Calculated properties

formula	symmetry	functional	average DOS within approximately ±0.4 eV of the Fermi level [states/eV per atom]
tetragonal Y₅FeTe₄	I4/m, tetragonal	r2SCAN	0.568